Calculated properties

Calculations on a Si dangling bond (backed by two Si and one Ge) with added SH near the interface of SiO2 on Si0.5Ge0.5(001) strained to Si (0.8 Å into the Si0.5Ge0.5 from interface 2) with HISS (remark: one site in one model; shallow levels aren't counted; a lower structure may be missing; its depth differs with its charge) yield a stable charge state across the Si₀.₅Ge₀.₅ band gap of 0.00 e.